| compound | symmetry | system | functional | ε⊥ (normal to the (0001) plane) [%] |
|---|---|---|---|---|
| BaSrZn2Sn2 | P-3m1 | -1.6% biaxial strain in the (0001) plane | DFT-r2SCAN | 1.364 |
| cadmium mercury zinc telluride (Cd3Hg2ZnTe6) | P3m1, no. 156 | (0001) plane strained biaxially by +2.4% | DFT-HSE06 | -1.575 |
| LaB4C4 | P-6m2, no. 187 | (0001) plane strained biaxially by +2.4% | DFT-r2SCAN | -0.608 |
| Ti-Cu-In compound Ti3Cu2In3 | P-62m, no. 189 | (0001) plane strained biaxially by +1.6% | DFT-PBEsol | -1.692 |
| VMn2GaO6 | R3 | +0.8% biaxial strain in the (0001) plane | DFT-r2SCAN | -0.743 |
| LaYSn2Sb2O12 | P31m, no. 157 | (0001) plane strained biaxially by +2.25% | DFT-r2SCAN | -2.648 |
| In2Al3AsP4 | R3m, no. 160 | (0001) plane strained biaxially by +0.8% | DFT-HSE06 | -0.422 |
| Bi2Ge3O9 | P63/m, no. 176 | (0001) plane strained biaxially by +0.5% | DFT-r2SCAN | -0.378 |
| SrPd4O8 | R-3m | -3% biaxial strain in the (0001) plane | DFT-r2SCAN | 3.072 |
| Au-Sn compound Au5Sn | R32, no. 155 | (0001) plane strained biaxially by +3% | DFT-r2SCAN | -3.675 |
| sodium scandium gallium nitride (Na3Sc3Ga2N6) | P-6, no. 174 | (0001) plane strained biaxially by -0.8% | DFT-r2SCAN | 0.359 |
| Hf6PtSn | P-3 | +3% biaxial strain in the (0001) plane | DFT-r2SCAN | -2.429 |
| UFe3B2 | P6/mmm | +1.5% biaxial strain in the (0001) plane | DFT-r2SCAN | -0.879 |
| indium gallium phosphide (In5GaP6) | P3m1, no. 156 | (0001) plane strained biaxially by +2% | DFT-r2SCAN | -0.945 |
| rhenium hexachloride | P-31m, no. 162 | (0001) plane strained biaxially by -1% | r2SCAN+rVV10 | 0.277 |
| molybdenum tin selenide (Mo15Sn2Se19) | R-3c, no. 167 | (0001) plane strained biaxially by -1% | DFT-r2SCAN | 1.093 |